According to mBJ, orthorhombic Al4 As1 Ga1 Sb4 [Imm2] has an orientationally averaged effective hole mass (harmonic average) of 0.225 m₀. According to r²SCAN, rhombohedral Mo2 Nb3 Ru2 [R-3m] has a lattice constant a of 4.449 Å, a lattice parameter c of 19.49 Å, a crystallographic density Dx of 10.03 g/cc and a nearest-neighbor distance averaged over all atoms of 2.721 Å. At the WC level, cubic F6 Ge1 Nb1 [Fm-3m] (remark: doubtful: the average over energy may be far from the value at the Fermi level itself, and can even change the other way) shows an electronic density of states near the Fermi level (within about 0.2 eV) of 1.764 states/eV per atom. At the HSE06+D3(BJ) level, triclinic C16H22O8 [P-1] (at 3 GPa) shows a lowest ω_opt(Γ) (< 0 if imaginary) of 69.38 cm^-1. According to r2SCAN+SOC, monoclinic As3 Mo1 P1 W1 [Cm] has an electronic density of states near the Fermi level (within about 0.2 eV) of 0.280 states/eV per atom. According to rVV10, hexagonal Nb3 Se8 V1 [P-6m2] has an electronic density of states near the Fermi level (within about 0.4 eV) of 0.681 states/eV per atom, a spin polarization P close to the Fermi level of -6.14 %, a G_Hill of 24.37 GPa, an aggregate Young's modulus Y (VRH) of 61.90 GPa, a C11 of 129.8 GPa and a C12 of 42.57 GPa. At the rSCAN level, γ-ZrH shows a calculated bandgap energy of 0.0 eV. According to r²SCAN, YSc2GaN4 [Cm] has a mean distance d_avg of the 6 nearest atoms from the Ga site of 2.265 Å. At the PET-OMat-S (machine-learned potential) level, Os2Au5Si [Pbam] shows a lowest ω_opt(Γ) (< 0 if imaginary) of 32.57 cm^-1. At the HSE06 level, Mn2CrSnS6 [R3] shows a net spin moment of 1.2 μB/atom. At the PBEsol level, Ti7Bi [I4/mmm] (-3% biaxial strain in the (110) plane) shows a volume of 17 A^3/atom. According to r²SCAN, hexagonal Au1 Sc2 Si3 [P-6m2] (remark: doubtful: it relaxed to a cell whose proportions differ from the given one's by over 8%) has a volume of 18 A^3/atom. At the r²SCAN level, tetragonal Cs2 H5 In1 [P4/mmm] shows a calculated minimum direct band gap of 2.371 eV. At the r²SCAN level, monoclinic Mo1 W5 [C2/m] (+3.6% biaxial strain in the (100) plane) shows a lattice constant a of 9.848 Å, a b-axis length of 3.286 Å, a lattice parameter c of 6.572 Å, a crystallographic density Dx of 16.82 g/cc, a nearest-neighbor distance averaged over all atoms of 2.791 Å and a shortest Mo–X distance (X in the first shell) of 2.790 Å. According to HSE06, rhombohedral Al6 Mo1 O12 [R-3] has a calculated bandgap energy of 3.9 eV. According to rev-vdW-DF2, tetragonal Cu1 O6 Sn2 Zn3 [P4mm] has a volume of 15 A^3/atom.